Computed values

[LDA] Zn7S4Se3 (R3m), R3m configuration, 43% heteroatomic pairs: energy relative to the R3m order with 29% unlike pairs = 0.132 meV/atom